First-principles data

| formula | symmetry | method | volume [Å³/atom] |
|---|---|---|---|
| VPd6Ga | P4/mmm | r2SCAN | 14.6 |
| TbBe3P3 | R-3 | r2SCAN | 16.4 |
| SrRhAl4Si2 | P4/mmm | r2SCAN | 18.4 |
| Rb2Y2USe6 | C2/m | r²SCAN+rVV10 | 32.8 |
| K2PdBr4F2 | C2/m | r²SCAN+rVV10 | 25.2 |
| Ti4Nb2C3As3 | C2/c | r2SCAN | 13.6 |
| ZrAuAl | Pnma | r2SCAN | 18.5 |
| Ni8AlAs2 | Immm | r2SCAN | 11.6 |
| Sr2(SeO4)F2 | C2/c | r2SCAN | 14.5 |
| Sc3Ir2Au | P4/mmm | r2SCAN | 17.5 |
| IrCuGa2 | Cmme | r2SCAN | 13.6 |
| Hf3Fe8Ga | R3m | r2SCAN | 14.0 |
| Nb4VMo | P-3m1 | r2SCAN | 16.9 |
| SrPd4Zn8 | I4/mmm | r2SCAN | 16.2 |
| SrAgCrSe3 | P2_1/m | r2SCAN | 22.7 |
| Ti6Rh2N | P2_1/c | r2SCAN | 14.9 |
| Fr3Cu3Ta2S8 | C2 | r²SCAN+rVV10 | 27.7 |
| ScZnAlSn | Pmmm | r2SCAN | 18.6 |
| Ca5Au2Ga2 | Cmce | r2SCAN | 27.1 |
| SrIrO3 | Cmcm | r2SCAN | 12.3 |
| LaPd6Sn4 | P-6m2 | r2SCAN | 19.5 |
| BaSrOTe | P4/nmm | r²SCAN+rVV10 | 29.2 |
| FrYbSe2 | R-3m | r²SCAN+rVV10 | 32.3 |
| Fr2GeOS2 | C2/m | r²SCAN+rVV10 | 32.0 |